Within LAK on r²SCAN geometries, an O atom (bonded to 2 Ga and 1 Zn at 1.83 to 1.95 Å) in amorphous InGaZnO4 of low density (5.53 g/cm³) (defect-free, quenched sample 5) (remark: such values missed their lab check; a learned potential made the glass) is found to have a quadrupole coupling C_Q of ¹⁷O of 4.56 MHz.